In₄BiSe₃ (#139) (in the In₄BiTe₃ lattice) was studied in HISS, where its calculated bandgap equals 0.00 eV.
AlIn₅As₆ (#157) was studied in PET-MAD-S 1.6 (machine-learned potential), where its E_form equals -0.41 eV/atom.